Calculated properties

When TiAlAg2 [Cmcm, no. 63] is calculated with LAK (remark: doubtful: it includes the strain energy of another functional's geometry), the formation energy per atom is 0.11 eV per atom.

When Cs2AlH5 [P4/mmm] is calculated with DSH, the computed bandgap energy is 4.68 eV.